Computed values

r2SCAN meta-GGA predicts that a Zn atom (bonded to 5 O; 3.64 Å from the defect) at an O vacancy holding two H (charge 0; as two H on metals; the missing O was bonded to 3 In and 1 Zn; nearest metals In at 2.1 Å, In at 2.3 Å, Zn at 2.3 Å, In at 2.4 Å and Zn at 2.9 Å) in glassy InGaZnO4 (remark: not checked against measurements; a learned potential made the glass; includes a lasting rearrangement of the glass; with the core hole its sign may differ) has an initial-state Zn 1s binding-energy shift (relative to its element's mean in the defect-free film) of 0.19 eV and an initial-state Zn 1s binding-energy shift (relative to the same atom without the defect) of 0.03 eV.